First-principles data

r2SCAN+rVV10 predicts that Ag2GeTe4 [I-42m] has a Re(ε) at 633 nm of 0.07 and an ε″(633 nm) of 5.7.
r2SCAN gives the Lu-Cd compound LuCd2 [P6/mmm] a Bader partial charge averaged over Lu sites of 1.42 e and a Bader partial charge averaged over Cd sites of -0.71 e.